Calculations on half-Heusler hafnium nickel tin (P = 8 GPa) with PET-OMAD-S (machine-learned potential) yield an average lattice thermal conductivity at 300 K of 19.99 W/m-K and a direction-averaged lattice contribution to the thermal conductivity at 300 K with every element isotopically pure of 20.45 W/m-K. Measurements on HfNiSn (half-Heusler, MgAgAs type, F-43m) at ambient pressure find a thermal conductivity of 7 W/(m K) (298 K).
With PET-MAD-S 1.6 (machine-learned potential), we obtain for tetragonal AsGaN2 (P-4m2, #115) (remark: doubtful: it relaxed to a cell whose proportions differ from the given one's by over 8%) a mean atomic volume of 13 Å3/atom.